- manganese cobalt boride (MnCoB) [Pnma], (210) face: r²SCAN surface energy 2.44 J/m²